Computed values

Within HSE06 on r²SCAN+rVV10 geometries, Hf<sub>0.5</sub>Zr<sub>0.5</sub>O<sub>2</sub>:Ce (Pca2₁, Ce on 6.25% of cation sites) (zero external stress, single Hf<sub>15</sub>Zr<sub>15</sub>Ce<sub>2</sub>O<sub>64</sub> SQS cell, concerted ferroelectric switching via tetragonal geometry) is found to have a calculated E<sub>gap</sub> (at the transition state) of 4.18 eV.

Within rev-vdW-DF2, Al on Se's site in free-standing monolayer 2H-MoSe2 (remark: not checked against measurements) is found to have a formation energy when neutral (from fcc Al and solid Se) of 3.29 eV.

The initial uptake of HfI4 after the inhibitor trimethoxy(propyl)silane (100 Pa; a full layer wherever it stays) on bare W(110) vs. amorphous Si<sub>3</sub>N<sub>4</sub> (4.3 nm⁻² NH<sub>2</sub>, 4.3 nm⁻² NH) (precursor partial pressure 10 Pa) was studied in transition-state theory on r²SCAN+rVV10 (no better than guessing on published processes) (remark: this method missed its lab check on sticking probabilities; first steps on ideal surfaces, not a film's selectivity; one patch of a glass that a learned potential made; the limits are for a further step that takes 1 s or no time; the slab has a lower form; this approach missed its lab check on selectivity), where its lower bound on the base-10 logarithm of the uptake rate on W(110) relative to Si<sub>3</sub>N<sub>4</sub> at 150 °C equals -4.2 and its orders of magnitude by which uptake on W(110) is faster than on Si<sub>3</sub>N<sub>4</sub> at 150 °C, upper limit equals -0.3.

Within transition-state theory on PBE0-D3(BJ), the gas-phase reaction SiI4 + HF → SiFI3 + HI (remark: not checked against measurements; the barrier from the reactants' complex may be much higher) is found to have a log10(k′/s⁻¹), with k′ the pseudo-first-order rate constant at 100 Pa co-reactant and 200 °C of -9.4, a log10(k′/s⁻¹), with k′ the pseudo-first-order rate constant at 100 Pa co-reactant and 300 °C of -7.1 and a log10(k′/s⁻¹), with k′ the pseudo-first-order rate constant at 100 Pa co-reactant and 400 °C of -5.4.

gaseous Rh(EtCp)(C2H4) (name: (ethylcyclopentadienyl)(ethylene)rhodium) was studied in ωB97M-V//ωB97X-D3(BJ), where its contribution of rhodium 4d atomic orbitals to the molecular orbital that loses an electron on vertical ionization equals 50 %, its contribution of carbon 2p atomic orbitals to the molecular orbital that loses an electron on vertical ionization equals 46 % and its RMS radius of the orbital vacated by vertical ionization equals 1.8 Å.

the aqueous equilibrium [CrO2F3]⁻ + HF ⇌ [CrOF4(OH)]⁻ was studied in PBE0-D3(BJ)/SMD//B3LYP-D4 with no outer waters (remark: not checked against measurements, and ωB97M-V/SMD's mean absolute error on binding constants is 8.1 log units), where its base-10 logarithm of the equilibrium constant at 25 °C equals -21.3.

I loss from CH<sub>3</sub>I* to give CH<sub>3</sub>* and I* on the N-terminated (10-11) facet of epsilon-TaN was studied in rev-vdW-DF2 (remark: not checked against measurements), where its ΔE<sub>rxn</sub> (species adsorbed separately) equals -2.13 eV.

Within r²SCAN, an In atom (bonded to 5 O; 2.62 Å from the defect) at an O vacancy (charge +2; the missing O was bonded to 2 In, 1 Ga and 1 Zn; nearest metals In at 1.9 Å, Zn at 2.0 Å, Ga at 2.4 Å, In at 2.6 Å and Zn at 3.2 Å) in amorphous 1:1:4 indium-gallium-zinc oxide (remark: such values missed their lab check, which had only other elements; a learned potential made the glass) is found to have a ¹¹⁵In quadrupolar coupling constant C_Q of -460 MHz and a η<sub>Q</sub> of 0.48.

Within LAK on r²SCAN geometries, an O atom (bonded to 4 Zn; 2.74 Å from the defect) at interstitial H (charge -1; as H on metal; nearest metals Zn at 1.6 Å, Zn at 1.7 Å, Zn at 3.0 Å, Ga at 3.1 Å and Zn at 3.2 Å) in InGaZnO<sub>4</sub> with an amorphous structure (remark: such values missed their lab check; a learned potential made the glass; usually not the lowest form at this charge) is found to have a C_Q (e²qQ/h) of ¹⁷O of -1.88 MHz.

Within DD-PBE0 on HSE06 geometries, a Mg-for-Sn substitution in rutile stannic oxide in P4<sub>2</sub>/mnm (charge 0, spin 1, about C2v symmetry) is found to have a sum of Mg atomic spin populations of -0.01 electrons, a sum of O atomic spin populations of 2.04 electrons and a sum of Sn atomic spin populations of -0.03 electrons.

Within r²SCAN+rVV10//rev-vdW-DF2, SiCl<sub>3</sub>CH<sub>3</sub>(ads) → SiCl<sub>2</sub>CH<sub>3</sub>(ads) + Cl(ads) on the Cu(111) surface (remark: the same calculation in rev-vdW-DF2 missed its lab check) is found to have a forward activation barrier from the adsorbed reactant of 0.79 eV and a transition-state energy referenced to the vapour-phase reactant of 0.25 eV.

The reaction Mg-O + H2O → Mg-OH + H-O of one molecule with one Mg-O bond in amorphous CaMgSi2O6 (at one 2.01 Å bond picked as typical, with the attacked Mg bonded to 6 O, and the leaving O to 1 Si, 2 Mg and 1 Ca at angles of 100°, 110° and 126° to the bond) was studied in r²SCAN+rVV10 (remark: barely checked against measurements; a learned potential made the glass; other bonds change too; probably about 0.2 eV too low, to judge by coupled cluster on molecules; the search is unsure in glasses with a metal; the attacked bond doesn't fully break), where its ΔE‡ (relative to the separated gas molecule and glass) equals 0.99 eV.

Within r²SCAN, rhombohedral lithium tantalate in R3c (LiNbO<sub>3</sub> prototype, fully relaxed shear in the (01-12)[0-111] slip system) is found to have a normal strain ε<sub>n</sub> across the shear plane at γ = 1.4% of 0.0 %, a normal strain ε<sub>n</sub> across the shear plane at γ = 3.5% of -0.1 %, a normal strain ε<sub>n</sub> across the shear plane at γ = 7% of 0.0 %, a normal strain ε<sub>n</sub> across the shear plane at γ = 10.5% of 0.2 %, a normal strain ε<sub>n</sub> across the shear plane at γ = 14% of 1.0 % and a normal strain ε<sub>n</sub> across the shear plane at γ = 17.5% of 2.9 %.

the aqueous conversion of [Fe(NH3)3(H2O)3]³⁺ (octahedral, sextet) to [Fe(NH3)3(H2O)4]³⁺ (capped octahedral, sextet) (balanced with H2O(l)) was studied in ωB97M-V/SMD//B3LYP-D4 with no outer waters (remark: not checked against measurements), where its change in standard Gibbs free energy at 25 °C equals 43.7 kJ mol⁻¹.

Within transition-state theory on ωB97M-V//r²SCAN+rVV10, the reaction butanal → butanal* (bound by its C and its O) on amorphous HfO2 with 6.7 OH per nm² (1.19 nm² cell, gas at 10 Pa) (remark: r2SCAN+rVV10 missed its lab check on sticking probabilities; one patch of a glass that a learned potential made; the product can fall back, so it assumes a further step that takes 1 s; with estimated vibrations) is found to have a log10 of the site-normalized net reaction rate in s⁻¹ at 150 °C, with competing channels neglected of -4.3, a log10 of the site-normalized net reaction rate in s⁻¹ at 250 °C, with competing channels neglected of -5.5, a log10 of the site-normalized net reaction rate in s⁻¹ at 350 °C, with competing channels neglected of -6.8 and a log10 of the site-normalized net reaction rate in s⁻¹ at 450 °C, with competing channels neglected of -7.7.

A Ga-for-B substitution in c-boron arsenide (BTE-RTA at 300 K, neutral defect density of 1e20 cm^-3) was studied in PBEsol (partly with r²SCAN force constants) + T-matrix and Boltzmann transport (remark: the same calculation in r2SCAN missed its lab check), where its upper cutoff frequency for 50% of the cumulative phonon thermal conductivity equals 4.3 THz and its MFP at the 50% point of the phonon thermal conductivity accumulation function equals 240 nm.